Calculations on Pd₂ZrLaSb₂ (#164) with r2SCAN yield a ΔE_f of -1.0 eV atom⁻¹.
Calculations on Cu₄La₃Sb₄O₂ (#139) with r2SCAN yield a ΔE_f of -1.4 eV atom⁻¹.
With r2SCAN, we obtain for SnIn₂Pt₂RhY₃ (#38) a ΔE_f of -1.1 eV atom⁻¹.
With r2SCAN, we obtain for Ra₄NaB₃N₆ (#229) a ΔE_f of -1.1 eV atom⁻¹.
With r2SCAN, we obtain for Fe₄Zr₃Ge₄ (#71) a ΔE_f of -0.5 eV atom⁻¹.
Calculations on Ta₃S₄ (#12) with r2SCAN yield a ΔE_f of -1.1 eV atom⁻¹.
With r2SCAN, we obtain for Lu₂HoN₃ (#164) a ΔE_f of -2.1 eV atom⁻¹.
Calculations on PtAgLa₂O₆ (#12) with r2SCAN yield a ΔE_f of -2.1 eV atom⁻¹.